DFT results

Task: estimate the SevenNet-l3i5 (machine-learned potential) result for Heusler MnPd2Sb.
Answer: elastic constant C11 104.0 GPa, elastic constant C12 121.1 GPa and elastic constant C44 19.96 GPa

Q: What does PET-OMAD-S (machine-learned potential) give for Li2BaI4 in P-42m, no. 111?
A: The elastic constant C11 is 13.58 GPa, the elastic constant C12 is 6.95 GPa, the elastic constant C13 is 9.84 GPa, the elastic constant C33 is 26.55 GPa and the elastic constant C44 is -2.05 GPa.

Task: estimate the PBEsol result for NiMo2 in P-3m1 (remark: doubtful: the cell is unstable against strain in DFT).
Answer: elastic constant C11 253.3 GPa, elastic constant C12 377.5 GPa, elastic constant C13 137.6 GPa, elastic constant C33 434.0 GPa and elastic constant C44 -40.13 GPa

Q: What does PET-OMAD-S (machine-learned potential) give for AlCu in Pm-3m, no. 221 (constrained to the TiCu lattice)?
A: The elastic constant C11 is 68.76 GPa, the elastic constant C12 is 85.87 GPa and the elastic constant C44 is 37.98 GPa.

Task: estimate the MACE-MPA-0 (machine-learned potential) result for Si3Fe in Fm-3m, no. 225.
Answer: elastic constant C11 111.6 GPa, elastic constant C12 168.4 GPa and elastic constant C44 68.45 GPa

Q: What does PET-OMat-S (machine-learned potential) give for WNi in R-3m, no. 166?
A: The elastic constant C11 is 259.9 GPa, the elastic constant C12 is 256.2 GPa, the elastic constant C13 is 131.2 GPa, the elastic constant C33 is 391.3 GPa and the elastic constant C44 is 67.30 GPa.

Task: estimate the PET-MAD-S 1.6 (machine-learned potential) result for Pb3HgSe4 in R-3m, no. 166 (remark: doubtful: the cell is unstable against strain in DFT).
Answer: elastic constant C11 46.58 GPa, elastic constant C12 66.71 GPa, elastic constant C13 39.96 GPa, elastic constant C33 71.44 GPa and elastic constant C44 -13.37 GPa

Q: What does SevenNet-l3i5 (machine-learned potential) give for PtSn in Pm-3m, no. 221 (constrained to the CoSn lattice)?
A: The elastic constant C11 is 329.1 GPa, the elastic constant C12 is 341.2 GPa and the elastic constant C44 is 53.70 GPa.

Task: estimate the MACE-MPA-0 (machine-learned potential) result for CsInHf2O6 in P4/mmm, no. 123.
Answer: elastic constant C11 210.3 GPa, elastic constant C12 122.2 GPa, elastic constant C13 75.36 GPa, elastic constant C33 319.7 GPa and elastic constant C44 -43.62 GPa

Q: What does PET-OMat-S (machine-learned potential) give for TiWPtCu in P4mm, no. 99?
A: The elastic constant C11 is 175.2 GPa, the elastic constant C12 is 239.2 GPa, the elastic constant C13 is 174.9 GPa, the elastic constant C33 is 277.2 GPa and the elastic constant C44 is 74.68 GPa.

Task: estimate the PBEsol result for SnO in R-3m, no. 166 (constrained to the NiO lattice).
Answer: elastic constant C11 826.0 GPa, elastic constant C12 810.9 GPa, elastic constant C13 1028 GPa, elastic constant C33 590.1 GPa and elastic constant C44 240.5 GPa

Task: estimate the PET-MAD-S 1.6+D3(BJ) (machine-learned potential) result for LiBiNF in R3m, no. 160.
Answer: elastic constant C11 102.9 GPa, elastic constant C12 100.2 GPa, elastic constant C13 25.03 GPa, elastic constant C33 50.95 GPa and elastic constant C44 2.57 GPa

Q: What does SevenNet-0 (machine-learned potential) give for MgGa2N2F2 in F-43m, no. 216?
A: The elastic constant C11 is 88.26 GPa, the elastic constant C12 is 98.53 GPa and the elastic constant C44 is 42.52 GPa.

Task: estimate the PET-OMAD-S (machine-learned potential) result for LiMgCl2 in P4/mmm, no. 123 (at 10 gigapascals).
Answer: elastic constant C11 157.0 GPa, elastic constant C12 55.46 GPa, elastic constant C13 9.93 GPa, elastic constant C33 137.1 GPa and elastic constant C44 -4.63 GPa

Task: estimate the SevenNet-0 (machine-learned potential) result for MgHfO3 in P4mm, no. 99 (remark: doubtful: the cell is unstable against strain in DFT).
Answer: elastic constant C11 208.2 GPa, elastic constant C12 27.77 GPa, elastic constant C13 87.74 GPa, elastic constant C33 103.1 GPa and elastic constant C44 -184.7 GPa

Task: estimate the PET-OMat-S (machine-learned potential) result for Mn3Fe2Ni5 in P4/mmm, no. 123.
Answer: elastic constant C11 139.4 GPa, elastic constant C12 173.6 GPa, elastic constant C13 107.1 GPa, elastic constant C33 201.2 GPa and elastic constant C44 91.64 GPa

Task: estimate the PBEsol result for Na2O in Pn-3m, no. 224 (constrained to the Ag2O lattice).
Answer: elastic constant C11 48.72 GPa, elastic constant C12 69.85 GPa and elastic constant C44 6.80 GPa

Q: What does PET-OMat-S (machine-learned potential) give for WVF6Cl2 in Fm-3m?
A: The elastic constant C11 is 26.49 GPa, the elastic constant C12 is 64.32 GPa and the elastic constant C44 is -72.32 GPa.

Q: What does PET-OMat-S (machine-learned potential) give for RuCuGa6 in P-6m2, no. 187?
A: The elastic constant C11 is 84.13 GPa, the elastic constant C12 is 131.2 GPa, the elastic constant C13 is 58.34 GPa, the elastic constant C33 is 125.8 GPa and the elastic constant C44 is 5.54 GPa.

Task: estimate the MACE-MPA-0 (machine-learned potential) result for La2YSc3O9 in P3m1, no. 156.
Answer: elastic constant C11 174.9 GPa, elastic constant C12 153.9 GPa, elastic constant C13 101.3 GPa, elastic constant C33 160.2 GPa and elastic constant C44 72.33 GPa

Q: What does EAM (force field) give for Au in Im-3m, no. 229?
A: The elastic constant C11 is 148.7 GPa, the elastic constant C12 is 156.6 GPa and the elastic constant C44 is 53.32 GPa.

Task: estimate the rigid-ion Morse (force field) result for SnSiO4 in I-4, no. 82 (constrained to the GeSiO4 lattice).
Answer: elastic constant C11 31.24 GPa, elastic constant C12 -12.43 GPa, elastic constant C13 7.24 GPa, elastic constant C33 14.82 GPa and elastic constant C44 -7.56 GPa

Q: What does PBE give for InYO3 in P3m1, no. 156 (remark: doubtful: the cell is unstable against strain in DFT)?
A: The elastic constant C11 is 217.1 GPa, the elastic constant C12 is 152.8 GPa, the elastic constant C13 is 98.66 GPa, the elastic constant C33 is 157.5 GPa and the elastic constant C44 is 48.86 GPa.

Task: estimate the MACE-MPA-0 (machine-learned potential) result for Pb2SiC in R3m (remark: doubtful: it relaxed to a cell whose proportions differ from the given one's by over 8%).
Answer: elastic constant C11 41.24 GPa, elastic constant C12 21.11 GPa, elastic constant C13 6.91 GPa, elastic constant C33 49.36 GPa and elastic constant C44 -0.09 GPa

Q: What does PET-OMat-S (machine-learned potential) give for Sr4HgSnS6 in P-3m1?
A: The elastic constant C11 is -33.62 GPa, the elastic constant C12 is 149.6 GPa, the elastic constant C13 is 34.49 GPa, the elastic constant C33 is 78.56 GPa and the elastic constant C44 is -116.0 GPa.

Task: estimate the SevenNet-0 (machine-learned potential) result for Ga2O2Se in I4/mmm, no. 139.
Answer: elastic constant C11 190.4 GPa, elastic constant C12 138.6 GPa, elastic constant C13 58.91 GPa, elastic constant C33 178.9 GPa and elastic constant C44 -25.86 GPa

Q: What does PBE+D3(BJ) give for AgSbCl4 in P3m1 (remark: doubtful: the cell is unstable against strain in DFT)?
A: The elastic constant C11 is 23.15 GPa, the elastic constant C12 is 45.06 GPa, the elastic constant C13 is 8.10 GPa, the elastic constant C33 is 12.92 GPa and the elastic constant C44 is -1.98 GPa.

Q: What does SevenNet-0 (machine-learned potential) give for Re2CoB2 in P4/mbm, no. 127?
A: The elastic constant C11 is 352.4 GPa, the elastic constant C12 is 262.6 GPa, the elastic constant C13 is 249.4 GPa, the elastic constant C33 is 276.6 GPa and the elastic constant C44 is -16.65 GPa.

Task: estimate the MACE-MPA-0 (machine-learned potential) result for TiMoCu2 in P4mm, no. 99.
Answer: elastic constant C11 156.3 GPa, elastic constant C12 164.4 GPa, elastic constant C13 136.8 GPa, elastic constant C33 285.8 GPa and elastic constant C44 55.28 GPa

Q: What does MACE-MPA-0 (machine-learned potential) give for Sr3GeS in P3m1, no. 156?
A: The elastic constant C11 is 32.39 GPa, the elastic constant C12 is 33.94 GPa, the elastic constant C13 is 1.36 GPa, the elastic constant C33 is 28.29 GPa and the elastic constant C44 is -40.18 GPa.

Task: estimate the SevenNet-l3i5 (machine-learned potential) result for LaTiAl2O6 in P4/mmm, no. 123.
Answer: elastic constant C11 279.6 GPa, elastic constant C12 192.9 GPa, elastic constant C13 126.4 GPa, elastic constant C33 318.7 GPa and elastic constant C44 -134.6 GPa

Task: estimate the PET-MAD-S 1.6 (machine-learned potential) result for AuScAg2 in Fm-3m, no. 225.
Answer: elastic constant C11 83.55 GPa, elastic constant C12 104.4 GPa and elastic constant C44 65.83 GPa